Calculated properties

crystal & space group & case & method & remark & result \\
\hline
beta-SiC & - & Au$_{Si}$, total magnetic moment 2 μB for q = +1 and 3 μB for q = 0 & r2SCAN & - & mass-weighted displacement ΔQ between the charge states (+1/0) 0.59 amu^½ Å; largest displacement of an atom between the charge states (+1/0) 0.04 Å \\
wurtzite AlN & P6$_3$mc & Re$_{Al}$, overall spin moment 0 μB when the defect charge is 0, 1 μB when it is -1, metastable arrangement when it is -1 & HISS & - & mass-weighted displacement ΔQ between the charge states (0/-1) 1.47 amu^½ Å; largest displacement of an atom between the charge states (0/-1) 0.13 Å \\
zinc-blende GaAs & F-43m & Ir on Ga's site, net spin 1 μB at charge +1 and 2 μB at charge 0 & DD-r2SCAN & the spin is unsure & mass-weighted displacement ΔQ between the charge states (+1/0) 2.32 amu^½ Å; largest displacement of an atom between the charge states (+1/0) 0.10 Å \\
wurtzite ZnO & P63mc & Mo on Zn's site, net spin 0 μB at charge +4 and 1 μB at charge +3 & DD-r2SCAN & an unsure charge correction & mass-weighted displacement ΔQ between the charge states (+4/+3) 3.50 amu^½ Å; largest displacement of an atom between the charge states (+4/+3) 0.16 Å \\